Task: estimate the r2SCAN result for Mg2Pt2Ge [C2/c].
Answer: reflectivity at 450 nm 49 %, reflectivity at 550 nm 53 %, reflectivity at 633 nm 57 % and reflectivity at 650 nm 57 %

Q: What does r2SCAN+rVV10 give for Sc4CBr4Cl [C2/m]?
A: The reflectivity at 450 nm is 15 %, the reflectivity at 550 nm is 24 %, the reflectivity at 633 nm is 31 % and the reflectivity at 650 nm is 30 %.

Task: estimate the r2SCAN result for Zr3CNS [P-3m1].
Answer: reflectivity at 450 nm 42 %, reflectivity at 550 nm 59 %, reflectivity at 633 nm 64 % and reflectivity at 650 nm 65 %

Q: What does r2SCAN give for SrPt2P [P6_222]?
A: The reflectivity at 450 nm is 43 %, the reflectivity at 550 nm is 48 %, the reflectivity at 633 nm is 50 % and the reflectivity at 650 nm is 49 %.

Task: estimate the r2SCAN result for La2MgIrO6 [R-3].
Answer: reflectivity at 450 nm 19 %, reflectivity at 550 nm 19 %, reflectivity at 633 nm 17 % and reflectivity at 650 nm 16 %

Q: What does r2SCAN give for Zr2Be2Tl [Cmmm]?
A: The reflectivity at 450 nm is 51 %, the reflectivity at 550 nm is 51 %, the reflectivity at 633 nm is 50 % and the reflectivity at 650 nm is 50 %.

Q: What does r2SCAN give for Sr2RhPdN [P4/mmm]?
A: The reflectivity at 450 nm is 49 %, the reflectivity at 550 nm is 55 %, the reflectivity at 633 nm is 53 % and the reflectivity at 650 nm is 53 %.

Q: What does r2SCAN give for MoPd2Au [R-3m]?
A: The reflectivity at 450 nm is 61 %, the reflectivity at 550 nm is 61 %, the reflectivity at 633 nm is 64 % and the reflectivity at 650 nm is 65 %.

Task: estimate the r2SCAN result for Sr2PdCu3Ge4 [P-4m2].
Answer: reflectivity at 450 nm 32 %, reflectivity at 550 nm 65 %, reflectivity at 633 nm 70 % and reflectivity at 650 nm 71 %

Q: What does r2SCAN give for ZnGaAl [C2/m]?
A: The reflectivity at 450 nm is 85 %, the reflectivity at 550 nm is 85 %, the reflectivity at 633 nm is 83 % and the reflectivity at 650 nm is 83 %.

Q: What does r2SCAN give for YAg2Ga2 [I4/mmm]?
A: The reflectivity at 450 nm is 42 %, the reflectivity at 550 nm is 47 %, the reflectivity at 633 nm is 63 % and the reflectivity at 650 nm is 64 %.

Q: What does r2SCAN give for Ti8C4O3N [R-3m]?
A: The reflectivity at 450 nm is 29 %, the reflectivity at 550 nm is 40 %, the reflectivity at 633 nm is 57 % and the reflectivity at 650 nm is 60 %.

Q: What does r2SCAN give for ZrTiRh [Imma]?
A: The reflectivity at 450 nm is 53 %, the reflectivity at 550 nm is 58 %, the reflectivity at 633 nm is 58 % and the reflectivity at 650 nm is 59 %.

Q: What does r2SCAN give for VMnIrAl [F-43m]?
A: The reflectivity at 450 nm is 60 %, the reflectivity at 550 nm is 65 %, the reflectivity at 633 nm is 65 % and the reflectivity at 650 nm is 64 %.

Q: What does r2SCAN give for CaTiVIr2 [I-4m2]?
A: The reflectivity at 450 nm is 38 %, the reflectivity at 550 nm is 44 %, the reflectivity at 633 nm is 46 % and the reflectivity at 650 nm is 46 %.

Q: What does r2SCAN give for IrPt2Zn5 [I4/mmm]?
A: The reflectivity at 450 nm is 49 %, the reflectivity at 550 nm is 60 %, the reflectivity at 633 nm is 63 % and the reflectivity at 650 nm is 64 %.

Q: What does r2SCAN give for LaNiSn2 [Cmcm]?
A: The reflectivity at 450 nm is 45 %, the reflectivity at 550 nm is 46 %, the reflectivity at 633 nm is 49 % and the reflectivity at 650 nm is 49 %.

Task: estimate the r2SCAN result for ordered Zr2In0.5Ga0.5 [P4/mcc].
Answer: reflectivity at 450 nm 49 %, reflectivity at 550 nm 49 %, reflectivity at 633 nm 50 % and reflectivity at 650 nm 50 %

Q: What does r2SCAN give for Rh4Cu3Sb [I4/mmm]?
A: The reflectivity at 450 nm is 53 %, the reflectivity at 550 nm is 57 %, the reflectivity at 633 nm is 56 % and the reflectivity at 650 nm is 56 %.

Task: estimate the r2SCAN result for TaRu4Ga3 [I4/mmm].
Answer: reflectivity at 450 nm 49 %, reflectivity at 550 nm 43 %, reflectivity at 633 nm 45 % and reflectivity at 650 nm 45 %

Q: What does r2SCAN give for EuAg2Al3 [P6/mmm]?
A: The reflectivity at 450 nm is 53 %, the reflectivity at 550 nm is 64 %, the reflectivity at 633 nm is 63 % and the reflectivity at 650 nm is 63 %.

Q: What does r2SCAN give for Ni8GaGe2 [C2/m]?
A: The reflectivity at 450 nm is 47 %, the reflectivity at 550 nm is 54 %, the reflectivity at 633 nm is 60 % and the reflectivity at 650 nm is 61 %.

Task: estimate the r2SCAN result for Ti4NiZn [P4/mmm].
Answer: reflectivity at 450 nm 48 %, reflectivity at 550 nm 59 %, reflectivity at 633 nm 58 % and reflectivity at 650 nm 58 %

Task: estimate the r2SCAN result for Sc4InC2S [P-6m2].
Answer: reflectivity at 450 nm 37 %, reflectivity at 550 nm 39 %, reflectivity at 633 nm 42 % and reflectivity at 650 nm 42 %